DFT-r2SCAN predicts that orthorhombic Ni5PdSi3 (Amm2) has a density of states within about 0.4 eV of the Fermi energy of 0.333 states/eV per atom.
HSE12s gives hexagonal Zr6FeSb2 (P-62m) a density of states within about 0.4 eV of the Fermi energy of 0.683 states/eV per atom.
DFT-r2SCAN predicts that cubic V3Fe (Pm-3n) has a density of states within about 0.4 eV of the Fermi energy of 0.780 states/eV per atom.
BLYP predicts that Na-site Ca (Ca_Na) in cubic NaCrF6 (Fm-3m) (1 in 4) (remark: doubtful: the average over energy may be far from the value at the Fermi level itself, and can even change the other way) has a density of states within about 0.4 eV of the Fermi energy of 0.476 states/eV per atom.
DFT-r2SCAN gives cubic MoCo4Pt (F-43m) (remark: doubtful) a density of states within about 0.4 eV of the Fermi energy of 1.085 states/eV per atom, a near-EF spin polarization of -50.58 % and a largest atomic spin magnetic moment of 1.833 μB.
BEEF-vdW predicts that I substituting for Se (next to 4 In) in MgMnIn4Se8 (R3m) (1 in 16) (remark: not the ground state) has a density of states within about 0.4 eV of the Fermi energy of 0.128 states/eV per atom, a near-EF spin polarization of -11.21 %, a net μ_spin per cell of 9.522 μB and a largest atomic spin magnetic moment of 4.292 μB.
DFT-HSE06 predicts that Ta substituting for Nb (site 1 of 2) in HfNbN2 (P-6m2) (1 in 12) has a density of states within about 0.4 eV of the Fermi energy of 0.231 states/eV per atom.
DFT-r2SCAN gives a neutral vacant Zn site (Va_Zn) (5-fold site) in tetragonal SrZn3Ga (I4mm) (25-atom cell) a density of states within about 0.4 eV of the Fermi energy of 0.418 states/eV per atom.
DFT-r2SCAN predicts that tetragonal Mg4Pt5Al (P4/mmm) has a density of states within about 0.4 eV of the Fermi energy of 0.232 states/eV per atom.
mBEEF predicts that monoclinic Fe4CoPt (P2/m) has a density of states within about 0.4 eV of the Fermi energy of 0.615 states/eV per atom, a near-EF spin polarization of -55.85 % and a largest atomic spin magnetic moment of 2.940 μB.
DFT-HSE06 gives Si substituting for Sb in Y6FeSb2 (P-62m) (1 in 6) (remark: doubtful: the cells may be in different spin or electronic states, so their differences needn't come from the stated change) a density of states within about 0.4 eV of the Fermi energy of 0.505 states/eV per atom, a near-EF spin polarization of 1.11 %, a net μ_spin per cell of 6.608 μB and a largest atomic spin magnetic moment of 3.235 μB.
DFT-r2SCAN gives monoclinic IrCuO3 (C2/m) a density of states within about 0.4 eV of the Fermi energy of 0.628 states/eV per atom.
DFT-r2SCAN gives neutral antisite Al on the Pd sublattice (Al_Pd) in hexagonal BaPd2Al9 (P6/mmm) (24-atom cell) a density of states within about 0.4 eV of the Fermi energy of 0.387 states/eV per atom.
DFT (LDA) gives Co-site Zn (Zn_Co) (site 9 of 11) in trigonal Co11Pd3 (P3m1) (9.09% Zn) a density of states within about 0.4 eV of the Fermi energy of 0.962 states/eV per atom, a near-EF spin polarization of -46.70 %, a net μ_spin per cell of 16.78 μB and a largest atomic spin magnetic moment of 1.734 μB.
DFT-r2SCAN predicts that Pt-site Ag (Ag_Pt) (site 1 of 4) in monoclinic La3YPt8 (Cm) (1 in 24) has a density of states within about 0.4 eV of the Fermi energy of 0.475 states/eV per atom.
DFT-HSE06 predicts that TiNbV4 (F-43m) has a density of states within about 0.4 eV of the Fermi energy of 1.406 states/eV per atom.
DFT-r2SCAN predicts that C15 NbCr2 has a density of states within about 0.4 eV of the Fermi energy of 1.040 states/eV per atom.
optPBE-vdW gives monoclinic Ba4In2O (P21/m) a density of states within about 0.4 eV of the Fermi energy of 0.813 states/eV per atom.
TM predicts that O-site Cl (Cl_O) (next to 2 Ta) in trigonal Ba3Ta2TiO9 (P-3m1) (1 in 27) has a density of states within about 0.4 eV of the Fermi energy of 0.268 states/eV per atom.
GAM predicts that Sb-site As (As_Sb) (4-fold site) in orthorhombic Ca2IrNi4Sb3 (C222) (1 in 9) (remark: doubtful: the cells may differ in a second way, such as a distortion that only some of them made, so their differences needn't come from the stated change) has a density of states within about 0.4 eV of the Fermi energy of 0.832 states/eV per atom.
DFT (LDA) predicts that Ti2GaC MAX phase (P63/mmc) has a density of states within about 0.4 eV of the Fermi energy of 0.404 states/eV per atom.
DFT-r2SCAN predicts that orthorhombic Ta2Ni2GeSi (Pmc21) has a density of states within about 0.4 eV of the Fermi energy of 0.534 states/eV per atom.
DFT (LDA) gives monoclinic ZrMoS2Te2 (Cm) a density of states within about 0.4 eV of the Fermi energy of 0.648 states/eV per atom.
DFT (LDA) predicts that rhombohedral Bi3S4 (R-3m) has a density of states within about 0.4 eV of the Fermi energy of 0.358 states/eV per atom.
DFT-PBEsol gives Al substituting for Si in Nb2Cr3Si (P63/mmc) (1 in 6) a density of states within about 0.4 eV of the Fermi energy of 0.615 states/eV per atom.
rev-vdW-DF2 predicts that monoclinic SrCa2Cu3O6 (C2/m) has a density of states within about 0.4 eV of the Fermi energy of 0.196 states/eV per atom.
DFT (LDA) gives tetragonal AgGa2Se4 (I-4) a density of states within about 0.4 eV of the Fermi energy of 0.622 states/eV per atom.
DFT-r2SCAN predicts that a neutral vacant Sr site (Va_Sr) in tetragonal SrTiPt2Al (I-4m2) (25-atom cell) has a density of states within about 0.4 eV of the Fermi energy of 0.866 states/eV per atom.
HISS predicts that W substituting for In in PdIn (Pm-3m) (1 in 16) has a density of states within about 0.4 eV of the Fermi energy of 0.341 states/eV per atom.
r2SCAN+SOC predicts that W substituting for Zr in AlB2-type ZrB2 (P6/mmm) (1 in 8) has a density of states within about 0.4 eV of the Fermi energy of 0.167 states/eV per atom.
DFT-PBEsol gives a neutral native Ag interstitial (Ag_i) in tetragonal Sr2AgZn (P4/mmm) (32-atom cell) a density of states within about 0.4 eV of the Fermi energy of 0.686 states/eV per atom.
r2SCAN+rVV10 gives tetragonal Mg2Sn5 (P4/mbm) (remark: doubtful) a density of states within about 0.4 eV of the Fermi energy of 0.429 states/eV per atom.